Computed values

At the vdW-DF-cx level, VPtS3Se (Pm) (on the lattice of SnPtS3Se) shows a density of states within about 0.2 eV of the Fermi level of 0.585 states/eV per atom, a spin polarisation near the Fermi level of 73.64 % and a largest spin moment on one atom of 1.346 μB. According to mBEEF, W2FeB2 (P4/mbm) (+0.5% uniaxial strain along [001]) has a density of states within about 0.2 eV of the Fermi level of 0.403 states/eV per atom, a spin polarisation near the Fermi level of -17.76 % and a largest spin moment on one atom of 1.865 μB. According to PBEsol+SOC, Fe$_{2}$NiAl$_{3}$ (P4/mmm) has a density of states within about 0.2 eV of the Fermi level of 0.779 states/eV per atom, a largest spin moment on one atom of 0.467 μB and a largest orbital moment on one atom, in size of 0.031 μB. At the r²SCAN+rVV10 level, SbInPAs (R3m) (at 4 GPa) shows a density of states within about 0.2 eV of the Fermi level of 0.200 states/eV per atom and a mean Fermi velocity of 5.842 10⁵ m/s. At the r2SCAN level, Ni$_{2}$PdAl (P4/mmm) shows a density of states within about 0.2 eV of the Fermi level of 0.624 states/eV per atom, a mean Fermi velocity of 3.199 10⁵ m/s, a spin polarisation near the Fermi level of -65.98 %, a shear modulus (Hill average) of 87.60 GPa, a Young's modulus (Hill average) of 228.3 GPa and an elastic constant C11 of 257.6 GPa. According to optB88-vdW, BaIrPtSe$_{6}$ (P312) has a density of states within about 0.2 eV of the Fermi level of 0.866 states/eV per atom. According to r²SCAN+D4, AsS2 (R-3m) has a density of states within about 0.2 eV of the Fermi level of 0.527 states/eV per atom. At the HSE06 level, UPtSn (P-62m) (+1.5% uniaxial strain along [1-100], other dimensions held) shows a density of states within about 0.2 eV of the Fermi level of 0.373 states/eV per atom, a spin polarisation near the Fermi level of 61.46 % and a largest spin moment on one atom of 2.642 μB.